Simulation summary

Crystal & Case & Theory & Mixing enthalpy ΔH$_{mix}$ with respect to Sn$_2$SSe$_3$ and Ge$_2$SSe$_3$ in the same 2D structure [meV per atom] \\
\hline
ordered Sn$_{0.75}$Ge$_{0.25}$S$_{0.5}$Se$_{1.5}$ & 2D sheet & PET-MAD-S 1.6 (machine-learned potential) & 14.95 \\